crystal & space group & system & method & remark & result & expt. \\
\hline
Mg2GdLi & I4/mmm & - & HSE06 & - & energy of formation 0.01 eV per atom & - \\
ordered Si0.5Ge0.5S2 & I-4 & (100) biaxial strain, ε = -1% & r²SCAN & - & mean electron mass 0.90 electron masses & - \\
Rb3Cl2Br & P-3m1 & in the K3Cl2Br lattice & GW (G0W0@PBE) & - & calculated smallest direct gap 7.564 eV & - \\
RuTe5 & Cmmm & - & vdW-DF3-opt2 & - & volume 28.2 Å³ per atom & - \\
Sn2BO3Br & P321 & in the Pb2BO3Br lattice & PBEsol & - & elastic constant C33 32.06 GPa; elastic constant C44 9.39 GPa; Poisson's ratio (Hill average) 0.286; longitudinal speed of sound in a polycrystal 3.184 km/s; transverse speed of sound in a polycrystal 1.742 km/s; elastic Debye temperature 212.1 K & - \\
MgNi4Ga3 & R-3m & - & PET-OMat-S (machine-learned potential) & - & volume 12.7 Å³ per atom & - \\
Ba4Mg4AlGa3 & I4mm & - & r²SCAN & - & lattice constant a 6.849 Å; lattice constant c 15.81 Å; density 3.953 g/cm³; mean distance to the nearest neighbour 3.106 Å; shortest distance from Mg to its first shell of neighbours 2.858 Å; longest distance from Mg to its first shell of neighbours 2.905 Å & - \\
Zr2TiS6 & P-31m & - & r2SCAN+rVV10 & - & elastic constant C13 9.23 GPa; elastic constant C33 39.56 GPa; elastic constant C44 10.77 GPa; Poisson's ratio (Hill average) 0.224 & - \\
Pd5GeP & P4/mmm & - & PET-OMAD-S (machine-learned potential) & without LO-TO splitting & top optical phonon 334 cm⁻¹ & - \\
ordered InSe0.5S0.5 & R3m & - & PET-OMat-S+D3(BJ) (machine-learned potential) & - & elastic constant C44 4.06 GPa; Poisson's ratio (Hill average) 0.327 & - \\
Hf4Ti2SiGe3 & Amm2 & - & HSE06 & - & calculated band gap 0.00 eV & - \\
PdSi & Pm-3m & - & SCAN+rVV10 & - & energy of formation -0.28 eV per atom & PdSi (Pnma): formation enthalpy = -57.8 kJ/mol, or -0.3 eV/atom \\